Simulation summary

Crystal  Case  Theory  Remark  Emission width at 0 K (electron capture at charge +2) [eV]  Emission width at 0 K (hole capture at charge +1) [eV]
c-BAs  antimony substituting for boron, M_tot = 0 μ_B at q = +2, M_tot = 1 μ_B at q = +1  HISS  such values missed their lab check  0.12  0.14